DFT results

According to HSE06 on r²SCAN geometries, an O atom (bonded to 2 In and 2 Zn; 2.87 Å from the defect) at an O vacancy (charge +2; the missing O was bonded to 2 In and 2 Zn; nearest metals Zn at 2.2 Å, In at 2.5 Å, In at 2.6 Å, Zn at 2.7 Å and Zn at 3.1 Å) in indium zinc oxide (amorphous, 1 In per 2 Zn) (remark: such values missed their lab check; a learned potential made the glass) has a quadrupole coupling C_Q of ¹⁷O of 5.60 MHz. At the r²SCAN ΔSCF level, a Ga atom (with a share of the trapped electrons; neighbours O at 1.84, 1.94, 2.06 and 2.21 Å; nearest metal In at 2.69 Å; 1.7 Å from the defect) at an O vacancy holding one H (charge -1; as H on metal; the missing O was bonded to 3 In and 1 Ga; nearest metals Ga at 1.7 Å, In at 2.0 Å, In at 2.4 Å, In at 2.7 Å and In at 2.9 Å) in indium gallium oxide (amorphous, 1 In per 1 Ga) (remark: not checked against measurements; a learned potential made the glass; the structure isn't a minimum in HSE06; it may ionize in a larger cell; metals trap two of the electrons, and in HSE06 such forms are almost never as stable as charge +1; without the cell's charged background, about 0.2 eV higher per unit of positive charge) shows a core-level Ga 2p binding-energy shift (relative to its element's mean in the defect-free film) of -1.00 eV. At the harmonic transition-state theory on RPBE//rev-vdW-DF2 level, the reaction Ir(hfac)(CO)2* → Ir(CF3C(O)CC(CF3)O)(CO)2* + H* on Ir(211) precovered with 5.5 CH3 per nm² (1.82 nm² cell, hfac: hexafluoroacetylacetonate) (remark: may be too fast, as any rise to the separated fragments isn't counted) shows a log10 of the reaction probability per collision from the gas (300 °C, if the layer doesn't block it) of -17.4. According to r²SCAN+rVV10, the band of the rock of SiH2 bonded to Ge and Si (mixed with the rock of SiH3 bonded to Si; one mode per cell) at the reacting site after the step Si2H6(g) → Si2H5* + H* (at two bonded surface atoms (bare Ge and bare Ge)) on otherwise H-terminated Ge(110) (1.4 nm² cell) (remark: not checked against measurements; the product may have lower forms; less sure, as it couples to atoms that were held) has an infrared intensity (per cell, field normal to the surface) of 0.4 km/mol. At the r2SCAN level, interstitial H near the interface of SiO2 with Al0.25Ga0.75N of either polarity (1.5 Å into the amorphous SiO2 from interface 1, the metal face, (0001), of Al0.25Ga0.75N against SiO2, bonded to 1 N at charge +1, bonded to 1 Al at charge -1, Fermi level at the VBM of Al0.25Ga0.75N, against H2 molecules) (remark: one site in one model; the H stays a proton, with its electrons on the stack's own atoms; not checked against measurements) shows a formation energy (charge 0) of 1.55 eV. At the DD-PBE0 on HSE06 geometries level, silver replacing hafnium in m-HfO2 (charge -2, spin 1/2, about C1 symmetry, nucleus: O with 4 Hf at 2.10 to 2.27 Å, 4.47 Å from the atom with the most spin) shows an isotropic ¹⁷O hyperfine coupling a of -4.95 MHz, an axial ¹⁷O hyperfine coupling b (A∥ = a + 2b) of -2.23 MHz, a quadrupole coupling eQVzz/h of ¹⁷O of -0.67 MHz and a net spin on the atom (in its Voronoi cell) of 0.013 electrons. According to PBEsol ΔSCF on r²SCAN+rVV10 geometries, a C atom (bonded to 3 H and C; one of 4 alike) of intact adsorbed Zr(NEtMe)4 on hydroxylated monoclinic ZrO2(-111), with 4.5 bridging OH per nm² (coverage 0.75 per nm²) (remark: not checked against measurements; a bond of the surface opens) has a core-level C 1s binding-energy shift (relative to C bonded to 3 H and C in gaseous Zr(NEtMe)4) of -0.70 eV. According to r²SCAN on HSE06 geometries, Zn on Sn's site next to interstitial H in rutile SnO2 in P42/mnm (charge 0, spin 1/2, about C1 symmetry, nucleus: Zn with 4 O at 1.95 to 2.18 Å, part of the defect, 2.35 Å from the atom with the most spin) has a quadrupole coupling eQVzz/h of ⁶⁷Zn of 23.1 MHz and a net spin on the atom (in its Voronoi cell) of -0.003 electrons. At the r2SCAN level, sigma-5 (310)[001] symmetric tilt grain boundary in fcc Rh with Zr impurity (one solute atom per 0.91 nm²) (remark: not checked against measurements) shows a free-surface segregation energy from a substitutional site in bulk Rh (negative if bound) (solute left where the cleavage finds it) of -0.39 eV. At the DD-r²SCAN + one-dimensional multiphonon theory with HSE06 coupling level, germanium replacing aluminum in corundum (Al2O3) (net spin 0 μB at charge -1 and 1 μB at charge -2) (remark: one charge is never the lowest (negative U); other routes probably dominate; such values missed their lab check badly, and real capture can be far faster) shows a direct multiphonon capture cross-section at 300 K (electron capture at charge -1) of 2.4e-20 cm². According to r²SCAN+rVV10, the reaction 1/2 F2(g) → F(surface) on F-terminated Si(111) (one F per top Si atom) with 10.4 F per nm² additionally adsorbed (1.15 nm² cell) (remark: this method missed its lab check on metals; a rebuilt layer, which a real surface needn't reach) has a mean reaction energy (from zero up to this coverage) of -4.09 eV and a mean reaction energy (from 6.9 per nm² up to this coverage) of -4.34 eV. According to r²SCAN+rVV10, Sc+W co-substituted ZrO2 with the tetragonal P42/nmc structure (cation-site fractions: 12.5% Sc, 6.25% W) (stress-free, one quasi-random Zr26Sc4W2O64 cell) (remark: not checked against measurements) has a Hill bulk modulus of 186 GPa and a Hill shear modulus of 68 GPa. According to PBEsol, amorphous W48Si12C40 (a-W48Si12C40) (melt-quenched) (remark: some light atoms bonded to each other; a learned potential made the glass) has a shortest distance from Si to the nearest Si of 2.37 Å, a shortest distance from Si to the nearest C of 1.80 Å, a shortest distance from Si to the nearest W of 2.40 Å, a shortest distance from C to the nearest C of 1.35 Å, a shortest distance from C to the nearest W of 1.96 Å and a shortest distance from W to the nearest W of 2.56 Å. At the r2SCAN level, a pair made of sulfur replacing phosphorus and a hydrogen interstitial in 3C-GaP (charge 0, C3v symmetry, local vibrational mode: the 3rd highest of 3 found about its light atoms, 2-fold degenerate, in a phonon gap) shows a share of the mode's kinetic energy (on the defect's S) of 0.76, a share of the mode's kinetic energy (on a Ga 2.37 Å from the defect's S, the highest in share of 3 such) of 0.05, a share of the mode's kinetic energy (on a Ga 2.37 Å from the defect's S, the 2nd highest in share of 3 such) of 0.05 and a share of the mode's kinetic energy (on a Ga 2.37 Å from the defect's S, the 3rd highest in share of 3 such) of 0.05. At the r²SCAN+rVV10 level, an F atom (bonded to Ti, and to Ru of the surface; F-Ti 1.93 Å, F-surface Ru 2.19 Å; one of 2 alike) of intact adsorbed TiF4 on Ru(0001) (clean surface) (coverage 0.99 per nm²) shows a height above the adsorbate-free surface's top heavy atom of 2.2 Å. According to PBE0-D3(BJ)//ωB97X-D3(BJ), the homogeneous gas reaction in which Pt(CH2CHCH2)2 oxidatively adds CH3OH to afford PtH(CH2CHCH2)2(CH3O) (remark: the same calculation in ωB97M-V missed its lab check on transition metals' reaction enthalpies; a species has a lower, rearranged form) has a reaction enthalpy at 298 K of 114.3 kJ/mol. At the r2SCAN level, an In atom (bonded to 5 O; to 6 O without the defect; 4.00 Å from the defect) at interstitial H (charge -1; as a hydroxyl; nearest metals Zn at 2.2 Å, In at 2.4 Å, In at 2.5 Å, In at 2.7 Å and In at 3.1 Å) in indium zinc oxide (amorphous, 5 In per 1 Zn) (remark: such values missed their lab check, which had only other elements; a learned potential made the glass; the structure isn't a minimum in HSE06; it may ionize in a larger cell; metals trap two of the electrons, and in HSE06 such forms are almost never as stable as charge +1; includes a lasting rearrangement of the glass) shows a quadrupole coupling C_Q of ¹¹⁵In of 130 MHz and a field-gradient asymmetry η of 0.48. At the transition-state theory on r²SCAN+rVV10 level, an individual Ga adatom on monolayer graphene (remark: this method missed its lab check on barriers; only a scale, as the barrier is under 3 kT) shows a rate per path of hopping in the easiest direction (250 °C) of 1.6e+11 s⁻¹ and a rate per path of hopping in the easiest direction (400 °C) of 2.7e+11 s⁻¹. At the RPBE//rev-vdW-DF2 level, cyclo[C(CH3)CH2CH2CH2CH2] adsorbed on Si-terminated HfSi(210) (axes b < c < a) (remark: the same calculation in rev-vdW-DF2 missed its lab check) shows a formation energy (against CH4(g) and H2(g)) of 6.14 eV. According to PBE0-D3(BJ)/SMD//B3LYP-D4, Ge-N cleavage by aqueous HF2⁻ etchant on surface-oxidized Ge nitride (surface cluster model GeF3-NHGe(OH)3) (3 further explicit waters, etchant at 1 mol/L, associative path) (remark: this method missed its lab check; the change with temperature is unreliable) has a log10 of the Eyring rate per bond in s⁻¹ (80 °C, 1 mol/L of etchant) of 5.8. According to HSE06-D3(BJ)//r²SCAN+rVV10 with a ωB97M-V cluster correction, the etch step (*O)3Si(CH3) + HF(g) + H2O(g) → (*O)2SiF(CH3) + *OH + H2O(g) (HF breaking the Si-O back bond, with H2O as the proton's relay) on low-cristobalite SiO2(101) with 4.9 Si–CH3 per square nanometre (1.63 nm² cell) (remark: r2SCAN+rVV10 missed its lab check on barriers; a better way to the gas may need less) has an overall barrier (largest rise from any state to a later one, desorption included) of 1.41 eV. According to HSE06-D3(BJ)//r²SCAN+rVV10, the ligand transfer O* + COCl2 → O-COCl* + Cl*, which hands Cl to a top Mg atom (originally bonded to 5 O) on clean MgO(100) slab (1.41 nm² cell) (remark: not checked against measurements) has an adsorption energy before reaction (negative if bound) of -0.60 eV and a reaction energy (from the separated reactants to the product) of -1.69 eV. According to RPBE on r²SCAN geometries, rhodium diffusing by the vacancy mechanism in V2AlC in P63/mmc, #194 (on Al's site, paired with a vacancy of Al) (remark: the same calculation in r2SCAN missed its lab check; diffusion in real samples may be far faster) has an activation energy of diffusion with equilibrium vacancies (against bulk Al) of 3.65 eV. According to ωB97M-V without VV10//ωB97X-D3(BJ), gaseous Zn(dmp)2 (name: bis(3-dimethylaminopropyl)zinc) (remark: not checked against measurements) has a mean static electronic polarizability of 24.4 Å³. At the PBEsol on HSE06 geometries level, an O vacancy (charge +2; 5.9 Å into the orthorhombic Hf0.5Zr0.5O2 from the interface; nearest its centre are O at 2.2 Å, Zr at 2.3 Å and Hf at 2.3 Å) in a stack of interface model of orthorhombic Hf0.5Zr0.5O2(100) on a-SiO2 (remark: atoms' shifts narrowly missed their lab check; one small model of the interface; the alloy is an ordered stand-in) shows an initial-state O 1s binding-energy shift caused by the defect (one atom 2.8 Å from the defect's centre, the 3rd highest in value of 3 sorts there) of 0.19 eV, an initial-state O 1s binding-energy shift caused by the defect (mean over 2 atoms 2.8 Å from the defect's centre, the 2nd highest in value of 3 sorts there) of 0.32 eV, an initial-state O 1s binding-energy shift caused by the defect (one atom 2.8 Å from the defect's centre, the highest in value of 3 sorts there) of 0.42 eV, an initial-state O 1s binding-energy shift caused by the defect (mean over 2 atoms 3.0 Å from the defect's centre) of 0.24 eV, an initial-state O 1s binding-energy shift caused by the defect (one atom 3.1 Å from the defect's centre) of 0.28 eV and an initial-state Hf 4f binding-energy shift caused by the defect (one atom 3.3 Å from the defect's centre) of 0.19 eV. At the HSE06 level, a pair made of beryllium replacing gallium and indium replacing gallium in β-Ga2O3 in C2/m, #12 (charge +1, spin 1, on the Ga site with 4 O at a mean 1.84 Å and the Ga site with 6 O at a mean 2.00 Å, about C1 symmetry, nucleus: Be with 4 O at 1.60 to 1.76 Å, part of the defect, 1.76 Å from the atom with the most spin) shows a net p spin on the atom (in its PAW sphere) of -0.013 electrons. According to optB88-vdW on rev-vdW-DF2 geometries, an ordered monolayer of the phosphonic acid C4H11O3P (R-PO(OH)2 → RPO3* + H2, R = butyl) on unmodified platinum (111) (4.28 molecules per nm², 2 per cell) (remark: this kind of calculation missed its lab check; such changes were mostly too negative; noisy by about 0.05 eV) has a change in work function on coating of -1.53 eV. At the RPBE level, N diffusion along the coincidence interface of Ru(0001) with Ti-terminated TiN(111) (matched at 16:13 surface cells, rotated by 13.9°, TiN strained by 0.3% and 0.3%) (remark: the same calculation in r2SCAN missed its lab check; an idealized interface) shows an activation energy including any defect formation (along [2-1-10]) of 2.30 eV, an activation energy including any defect formation (along [01-10]) of 2.30 eV, an activation energy in the easiest direction minus the bulk's of 1.42 eV and an activation energy in the easiest direction minus the bulk's, plus the segregation energy of -1.35 eV. According to harmonic transition-state theory on rev-vdW-DF2, the N(CH3)3* → CH3N(CH2)CH3* + H* step on Al-terminated D0₂₃-ZrAl3(110) (remark: this method missed its lab check on barriers) has a log10 of the forward rate constant in s⁻¹ (200 °C) of -1.1, a log10 of the forward rate constant in s⁻¹ (300 °C) of 1.3, a log10 of the forward rate constant in s⁻¹ (400 °C) of 3.0, a log10 of the backward rate constant in s⁻¹ (300 °C, per site at unit coverages) of -0.9 and a log10 of the reaction probability per collision from the gas (300 °C) of -6.0. According to HSE06, an N vacancy near the interface of SiO2 on polar GaN surfaces (5.9 Å into the GaN from interface 2, the N face, (000-1), of GaN against SiO2) (remark: one site in one model; an unsure charge correction; this method missed its lab check) has a transition level above valence band of GaN (+3/+1) of 0.56 eV. At the PBEsol ΔSCF on r²SCAN geometries level, Ag on Cd's site next to a vacancy of Te in zinc-blende CdTe in F-43m (charge +1, atom: Cd with 3 Te at 2.76 to 2.77 Å, 3.5 Å from the defect) (remark: such values missed their lab check, which had only other elements) shows a core-level Cd 3d binding-energy shift (relative to the perfect crystal) of 0.70 eV. According to HISS + one-dimensional multiphonon theory with HSE06 coupling, a pair made of cadmium replacing gallium and cadmium replacing gallium in wurtzite GaN (net spin 3 μB at charge +1 and 2 μB at charge 0) (remark: the spin is unsure; such values missed their lab check badly, and real capture can be far faster) has a direct multiphonon capture cross-section at 300 K (hole capture at charge 0) of 1.7e-14 cm².